Simulation summary

| Compound | Case | Theory | Remark | Lower limit of log10 of the uptake rate on oxidized Mo over that on SiO2 at 150 °C | Lower limit of log10 of the uptake rate on oxidized Mo over that on SiO2 at 250 °C | Lower limit of log10 of the uptake rate on oxidized Mo over that on SiO2 at 350 °C | Upper estimate of the log10 relative uptake rate, surface-oxidized Mo versus SiO2, at 150 °C | Upper estimate of the log10 relative uptake rate, surface-oxidized Mo versus SiO2, at 250 °C | Upper estimate of the log10 relative uptake rate, surface-oxidized Mo versus SiO2, at 350 °C |
|---|---|---|---|---|---|---|---|---|---|
| amorphous MoO3 with 4.1 OH per nm² (a model of molybdenum's native oxide) versus amorphous SiO2 with 4.1 OH per nm² | initial uptake of tricarbonyl(1,3-cyclohexadiene)ruthenium with no inhibitor, precursor at 10 Pa | transition-state theory on r²SCAN+rVV10 (no better than guessing on published processes) | this method missed its lab check on sticking probabilities; first steps on ideal surfaces, not a film's selectivity; one patch of a glass that a learned potential made; the limits are for a further step that takes 1 s or no time; the slab has a lower form; this approach missed its lab check on selectivity; uptake on SiO2 may be too low; uptake on oxidised Mo is rough | -1.0 | -2.0 | -1.7 | 6.8 | 8.4 | 6.8 |